Simulation summary

Pd4AuBi in #12
functional: r2SCAN
formation enthalpy: -0.18 eV/atom

BaGa2SiS6 in #1, spin polarisation off
functional: HSE06
formation enthalpy: -1.16 eV/atom

eta-carbide Nb3Cr3C
functional: r2SCAN
formation enthalpy: -0.11 eV/atom

NiAsO3 in #1
functional: r²SCAN+U
formation enthalpy: -1.34 eV/atom

monoclinic CsSnCl3
functional: r²SCAN+rVV10
formation enthalpy: -1.72 eV/atom

MgCd2Te3 in Cc
functional: r²SCAN+rVV10
formation enthalpy: -0.69 eV/atom

C4N4Te in #19
functional: r²SCAN+rVV10
formation enthalpy: 0.52 eV/atom

KCo2Se2 in #139
functional: r2SCAN
formation enthalpy: -0.60 eV/atom

Fe4Ni5 in #139
functional: r2SCAN
formation enthalpy: -0.09 eV/atom

BiAlS2 in P2/c
functional: r2SCAN
formation enthalpy: -0.88 eV/atom

face-centered cubic Au
functional: r2SCAN
formation enthalpy: 0.00 eV/atom

AgCoF5 in #15
functional: r²SCAN+U
formation enthalpy: -1.79 eV/atom

InSiTe3 in #162
functional: rev-vdW-DF2
formation enthalpy: -0.19 eV/atom

Na2PtS2 in #36
functional: HSE06+D3
formation enthalpy: -1.04 eV/atom

Ca2Ni5Cu12 in #166
functional: r2SCAN
formation enthalpy: -0.06 eV/atom

TiVP in #62
functional: r2SCAN
formation enthalpy: -1.18 eV/atom

ordered Sr0.5Ca0.5O2 in #5
functional: r2SCAN
formation enthalpy: -2.12 eV/atom

Ca2H3Br in #164
functional: r2SCAN
formation enthalpy: -1.09 eV/atom

Y2O2(O2) in #12
functional: PBEsol
formation enthalpy: -3.06 eV/atom

Nb3S2 in #139
functional: r²SCAN+rVV10
formation enthalpy: -0.89 eV/atom

La2CoSi in #160
functional: r2SCAN
formation enthalpy: -0.43 eV/atom

La3ScO6 in R-3
functional: HSE06
formation enthalpy: -3.57 eV/atom

Hf2Ta2C3 in #12
functional: r2SCAN
formation enthalpy: -0.88 eV/atom

Ta4BeGa in P4/mcc
functional: r2SCAN
formation enthalpy: -0.29 eV/atom